Simulation summary

compound; space group; theory; mixing energy relative to CdP2 and ZnP2 in the I4122 structure [meV/atom]
ZnCdP4; F222; PBE+D3; 0.330